Compound, Space group, Method, Result
Hg11Ga4P4Cl16, "C2/m, #12", r2SCAN+rVV10, average partial charge on mercury by Bader partitioning 0.34 e; average partial charge on gallium by Bader partitioning 1.64 e; average partial charge on phosphorus by Bader partitioning -0.14 e; average partial charge on chlorine by Bader partitioning -0.61 e
Ti2GaGe, P21/m, DFT-r2SCAN, average partial charge on titanium by Bader partitioning 1.26 e; average partial charge on gallium by Bader partitioning -1.06 e; average partial charge on germanium by Bader partitioning -1.46 e
LaMg2PtSn, I4mm, DFT-r2SCAN, average partial charge on lanthanum by Bader partitioning 1.57 e; average partial charge on magnesium by Bader partitioning 1.49 e; average partial charge on platinum by Bader partitioning -2.69 e; average partial charge on tin by Bader partitioning -1.85 e
Yb4As3, I-43d, DFT-r2SCAN, average partial charge on ytterbium by Bader partitioning 1.42 e; average partial charge on arsenic by Bader partitioning -1.90 e
ZrSn2F8, C2/m, r2SCAN+rVV10, average partial charge on zirconium by Bader partitioning 2.89 e; average partial charge on tin by Bader partitioning 1.64 e; average partial charge on fluorine by Bader partitioning -0.77 e
TlThBr5, Immm, r2SCAN+rVV10, average partial charge on thallium by Bader partitioning 0.76 e; average partial charge on thorium by Bader partitioning 2.46 e; average partial charge on bromine by Bader partitioning -0.64 e
LaScNi4Ga2, P-6m2, DFT-r2SCAN, average partial charge on lanthanum by Bader partitioning 1.37 e; average partial charge on scandium by Bader partitioning 1.58 e; average partial charge on nickel by Bader partitioning -0.70 e; average partial charge on gallium by Bader partitioning -0.08 e
Ti3Rh4Si, "Pmma, #51", DFT-r2SCAN, average partial charge on titanium by Bader partitioning 1.45 e; average partial charge on rhodium by Bader partitioning -1.13 e; average partial charge on silicon by Bader partitioning 0.15 e
Ti4SnSb2, "I-42d, #122", DFT-r2SCAN, average partial charge on titanium by Bader partitioning 1.09 e; average partial charge on tin by Bader partitioning -1.38 e; average partial charge on antimony by Bader partitioning -1.48 e
hexagonal K3Bi, "P63/mmc, #194", r2SCAN+rVV10, average partial charge on potassium by Bader partitioning 0.69 e; average partial charge on bismuth by Bader partitioning -2.08 e
CsRbAgCl3, P21/m, r2SCAN+rVV10, average partial charge on cesium by Bader partitioning 0.86 e; average partial charge on rubidium by Bader partitioning 0.85 e; average partial charge on silver by Bader partitioning 0.52 e; average partial charge on chlorine by Bader partitioning -0.75 e
YPtZnAl2, "I4mm, #107", DFT-r2SCAN, average partial charge on yttrium by Bader partitioning 1.77 e; average partial charge on platinum by Bader partitioning -3.21 e; average partial charge on zinc by Bader partitioning -1.49 e; average partial charge on aluminum by Bader partitioning 1.47 e
CeHo3S6, P21/m, DFT-r2SCAN, average partial charge on cerium by Bader partitioning 1.90 e; average partial charge on holmium by Bader partitioning 1.98 e; average partial charge on sulfur by Bader partitioning -1.31 e
LiSnRuO4, "Imma, #74", DFT-r2SCAN, average partial charge on lithium by Bader partitioning 0.91 e; average partial charge on tin by Bader partitioning 2.48 e; average partial charge on ruthenium by Bader partitioning 1.45 e; average partial charge on oxygen by Bader partitioning -1.21 e
Dy, R-3m, DFT-r2SCAN, average partial charge on dysprosium by Bader partitioning 0.00 e
Rb2LaNpSe4, "P2/m, #10", r2SCAN+rVV10, average partial charge on rubidium by Bader partitioning 0.79 e; average partial charge on lanthanum by Bader partitioning 1.85 e; average partial charge on neptunium by Bader partitioning 1.81 e; average partial charge on selenium by Bader partitioning -1.31 e
In4S3, "Pnnm, #58", r2SCAN+rVV10, average partial charge on indium by Bader partitioning 0.77 e; average partial charge on sulfur by Bader partitioning -1.02 e
Sr2NiIrO6, "P1, #1", r2SCAN+U, average partial charge on strontium by Bader partitioning 1.64 e; average partial charge on nickel by Bader partitioning 1.41 e; average partial charge on iridium by Bader partitioning 2.24 e; average partial charge on oxygen by Bader partitioning -1.15 e
ScRh2B3, "Cmcm, #63", DFT-r2SCAN, average partial charge on scandium by Bader partitioning 1.69 e; average partial charge on rhodium by Bader partitioning -0.37 e; average partial charge on boron by Bader partitioning -0.32 e
BaPt2S3, "P41212, #92", DFT-r2SCAN, average partial charge on barium by Bader partitioning 1.53 e; average partial charge on platinum by Bader partitioning 0.17 e; average partial charge on sulfur by Bader partitioning -0.62 e
YPd4Sn, C2/m, DFT-r2SCAN, average partial charge on yttrium by Bader partitioning 1.72 e; average partial charge on palladium by Bader partitioning -0.56 e; average partial charge on tin by Bader partitioning 0.51 e
La2Cu2Ga3, "C2/m, #12", DFT-r2SCAN, average partial charge on lanthanum by Bader partitioning 1.29 e; average partial charge on copper by Bader partitioning -0.58 e; average partial charge on gallium by Bader partitioning -0.47 e
AgPbPuO5, "C2/c, #15", r2SCAN+U, average partial charge on silver by Bader partitioning 0.74 e; average partial charge on lead by Bader partitioning 1.49 e; average partial charge on plutonium by Bader partitioning 2.73 e; average partial charge on oxygen by Bader partitioning -0.99 e
Bi2MnBr8, C2/m, r2SCAN+U+rVV10, average partial charge on bismuth by Bader partitioning 1.52 e; average partial charge on manganese by Bader partitioning 1.35 e; average partial charge on bromine by Bader partitioning -0.55 e